Calculated properties

orthorhombic TiPdAu2 (space group Pmmn), (001) facet, 9.9 Å film | DFT-r2SCAN | work function Φ: 4.7 eV
hexagonal KZnP (space group P-6m2), (11-20) facet, 12.1 Å film | DFT-PBEsol | surface formation energy: 0.6 J m⁻²
tetragonal LaAg2Sn2 (space group I4/mmm), (100) facet, 6.8 Å film | r2SCAN+SOC | surface formation energy: 1.1 J m⁻²
tetragonal AuAg2 (space group I4/mmm), Vac_Ag^× center, 27-atom cell | DFT (LDA) | near-Fermi-level density of states (DOS, window half-width ≈ 0.4 eV): 0.256 states/eV per atom
orthorhombic InMnF3 (space group Ama2), (010) facet, 13.5 Å film | DFT-PBEsol (remark: not the ground state) | magnetic moment per atom: 1.0 μB per atom
tetragonal Ni7GaAs2 (space group I4/mmm), (100) facet, 3.6 Å film | DFT-HSE06 (remark: doubtful: it includes the strain energy of another functional's geometry) | surface formation energy: 1.5 J m⁻²
CaLaS2, (110) film, about 12 Å thick ({100} on the underlying cubic axes), with Mg for the outermost Ca | DFT-HSE06 | work function Φ: 2.4 eV
tetragonal Y2RhPd (space group P4/mmm), Li_Pd center, 1 in 8 | DFT-r2SCAN | near-Fermi-level density of states (DOS, window half-width ≈ 0.4 eV): 0.550 states/eV per atom
tetragonal MnAuZn2 (space group I-4m2) | DFT-r2SCAN | magnetic moment per atom: 1.0 μB per atom
monoclinic Ac2Cu2O5 (space group C2/m), (110) facet, 7.8 Å film | DFT-PBEsol | surface formation energy: 0.9 J m⁻²
tetragonal Cu9ZnGa2 (space group P4/mmm), Vac_Zn^× center, 48-atom cell | DFT-r2SCAN | average outward displacement of the defect's nearest neighbors: -0.043 Å | largest displacement of a host atom: 0.045 Å
Pd2AgSb, (110) film, about 9 Å thick (on the ordered crystal's own axes), with Au for the outermost Ag | mBEEF | work function Φ: 5.0 eV
ZrOsAs (space group P-62m), (10-10) surface, 11.3 Å film | DFT-HSE06 | calculated band gap E_g: 0.0 eV; vs experiment: bulk ZrOsAs (C22 (Fe2P type), P-62m): band gap = 0 eV (a metal, no gap)
trigonal ScPbIO6 (space group P312), (11-20) facet, 5.4 Å film | DFT-r2SCAN | E_vac − E_CBM: 4.6 eV
cubic CuSnBi (space group F-43m) | MACE-MPA-0 (machine-learned potential) | bulk modulus K: 53 GPa
monoclinic Pb5CdS6 (space group C2/m) | DFT (LDA) (remark: doubtful) | electron effective mass: 0.20 m₀